crystal  space group  case  theory  remark  result
NiCu3InBi  P3m1  -  WC  -  density of states within about 0.2 eV of the Fermi energy 0.431 states/eV per atom
Mg<sub>3</sub>S<sub>4</sub>Te<sub>2</sub>Zn<sub>3</sub>  P3m1, trigonal  -  HSE06  -  heat of formation -0.98 eV/atom
CaGe<sub>4</sub>O<sub>9</sub>  C2, monoclinic  +1% isotropic strain within the (010) plane  GW (G₀W₀@r²SCAN)  -  calculated band gap E<sub>g</sub> 5.70 eV
MgCu4Sn-type LuMgNi<sub>4</sub>  -  -  LDA  -  heat of formation -0.45 eV/atom
rubidium bromide (RbBr)  R3m, rhombohedral  lattice fixed to that of RbCl  PBEsol  -  conduction-band effective mass 0.34 m_0
AuRhSb<sub>2</sub>Ta<sub>12</sub>  Pmm2, orthorhombic  -0.8% isotropic strain within the (001) plane  r2SCAN  -  largest Ta–ligand distance in the first coordination shell 3.243 Å; relative change in the (001) interplanar spacing 0.463 %
Au<sub>2</sub>Pt<sub>7</sub>  P-31m, trigonal  -  rMS-RPBEl  -  heat of formation 0.05 eV/atom
O<sub>12</sub>Sc<sub>6</sub>W  R-3, rhombohedral  -  GW (G₀W₀@HSE06)  -  calculated E<sub>g</sub>^dir 5.361 eV
Pb<sub>2</sub>Se<sub>3</sub>  R-3m, rhombohedral  lattice fixed to that of Sn<sub>2</sub>Se<sub>3</sub>  LDA  -  density of states within about 0.2 eV of the Fermi energy 0.502 states/eV per atom
In<sub>2</sub>Nb<sub>3</sub>Zn  P4/mmm, tetragonal  -  HSE06  doubtful: it includes the strain energy of another functional's geometry  heat of formation -0.05 eV/atom
CsHgSbCl6  P312  -  PBEsol  -  G<sub>Hill</sub> 3.29 GPa; Young's modulus (Voigt–Reuss–Hill average) 9.14 GPa; elastic stiffness c11 22.38 GPa; elastic stiffness c12 17.46 GPa; elastic stiffness c13 10.58 GPa
RbZn2Cl5  C2  -  WC  -  conduction-band effective mass 0.43 m_0
GaNi<sub>5</sub>P  P4/mmm, tetragonal  -  SevenNet-l3i5 (machine-learned potential)  -  G<sub>Hill</sub> 61.79 GPa; Young's modulus (Voigt–Reuss–Hill average) 167.1 GPa; elastic stiffness c11 252.6 GPa; elastic stiffness c12 145.7 GPa; elastic stiffness c13 162.6 GPa; elastic stiffness c33 251.4 GPa
As<sub>6</sub>Hf<sub>2</sub>Mo  C222, orthorhombic  -  r²SCAN+rVV10  doubtful: it includes the strain energy of another functional's geometry  heat of formation -0.35 eV/atom
AlCa<sub>2</sub>Pt<sub>2</sub>  Immm, orthorhombic  uniaxial [001] strain of +1.5%  BLYP  -  density of states within about 0.2 eV of the Fermi energy 0.433 states/eV per atom; E(ε) − E(0) 1.377 meV per atom; uniaxial stress (tension positive) 1.152 GPa
Ni<sub>4</sub>PtRh<sub>5</sub>  P3m1, trigonal  -  HSE12  doubtful: the cells may be in different spin or electronic states, so their differences needn't come from the stated change  density of states within about 0.2 eV of the Fermi energy 0.373 states/eV per atom; spin polarisation in the vicinity of the Fermi level 6.63 %; largest atomic spin magnetic moment 1.325 μ_B